Simulation summary

Al3 Ga3 P2 Sb4 in #156
functional: PET-MAD-S 1.6 (machine-learned potential)
isotropic shear modulus μ (Hill approximation): 32.75 GPa
isotropic Young's modulus in the Voigt–Reuss–Hill (VRH) scheme: 82.58 GPa
stiffness matrix element C11: 102.2 GPa
stiffness matrix element C12: 37.98 GPa
stiffness matrix element C13: 27.53 GPa
stiffness matrix element C33: 128.1 GPa